{"formula": "CsTaP2O8", "sg": "C2/m", "xc": "DD-PBE0", "computed bandgap [eV]": 6.70}
{"formula": "ordered In2.5Al0.5N2P", "sg": "P3m1, trigonal", "case": "Zn replacing In (Zn_In) (site 5 of 5), doped with 5% zinc", "xc": "DFT-HSE06", "density of states N(E) averaged over approximately EF ± 0.4 eV [states/eV per atom]": 0.071}